Simulation summary

When Fe12GaGe3 in Imm2 is calculated with DFT (r2SCAN) (remark: doubtful: it includes the strain energy of another functional's geometry), the formation energy referenced to the P63/mmc phases of Fe3Ge and Fe3Ga is -2.149 meV atom⁻¹.
We ran PET-OMat-S (machine-learned potential) on Fe6GaGe in Amm2 and found that its formation energy referenced to the P63/mmc phases of Fe3Ge and Fe3Ga is -3.033 meV atom⁻¹.